Computed values

[r2SCAN molecular dynamics] monolayer of MoS2 with S replaced by O at 2.9 per nm², recoil ejection of Mo from the surface, surface-normal outward recoil, Er = 19.8 eV, Mo with 4 Mo-S / 2 Mo-O bonds to the surface, 1.66 Å below the topmost atom, lateral cell 1.40 nm², 0 K, one trajectory: peak magnitude of the restoring force acting on the Mo recoil = 10.99 eV/Å, height gained by the molybdenum atom at the force maximum = 0.62 Å, angle between the flight direction and the surface normal as the Mo comes clear = 26 °, tangential kinetic energy of the molybdenum atom as it breaks free of the surface = 0.15 eV, kinetic energy in the slab upon escape of the molybdenum atom = 3.89 eV, maximum displacement magnitude among slab atoms when the Mo recoil has just cleared the surface = 0.69 Å